* polar orthorhombic HfO2 (Pca2_1), Zr-on-Hf substitution complexed with a C-on-O substitution, charge -1, spin 1/2, on the O site with 4 Hf at a mean 2.18 Å, about C1 symmetry, nucleus: Hf with 6 O at 2.08 to 2.31 Å and 1 C at 2.22 Å, 2.22 Å from the atom with the most spin: DD-PBE0 on HSE06 geometries (remark: this charge is never the stable one; the electron may be partly the host's own) integrated spin magnetization in the atom's Voronoi volume 0.041 electrons
* 4H-SiC, Nb-on-Si substitution, 4H polytype, charge -1, spin 1, on the quasi-cubic site of Si, about C3v symmetry, nucleus: Si with 4 C at 1.84 to 1.92 Å, 2.9 Å from the atom with the most spin, mean of 3 alike: r2SCAN on HSE06 geometries integrated spin magnetization in the atom's Voronoi volume 0.037 electrons
* hexagonal La2O3 (P-3m1), O vacancy complexed with a Ge-on-La substitution, charge 0, spin 1/2, on the O site with 4 La at a mean 2.39 Å, about Cs symmetry, nucleus: La with 7 O at 2.40 to 2.74 Å, 5.59 Å from the atom with the most spin: DFT-HSE06 (remark: this charge is never the stable one) integrated spin magnetization in the atom's Voronoi volume 0.002 electrons, d contribution to the site's PAW-sphere spin magnetisation 0.001 electrons
* ordered Hf0.5Zr0.5O2 (Pc), Ta-on-Hf substitution complexed with a F-on-O substitution, polar orthorhombic phase, Hf and Zr in alternate (001) planes, charge -1, spin 1/2, on the O site with 2 Hf and 2 Zr at a mean 2.19 Å, about C1 symmetry, nucleus: Zr with 6 O at 1.99 to 2.29 Å and 1 F at 2.33 Å, 3.88 Å from the atom with the most spin: PBEsol on HSE06 geometries (remark: this charge is never the stable one) integrated spin magnetization in the atom's Voronoi volume 0.016 electrons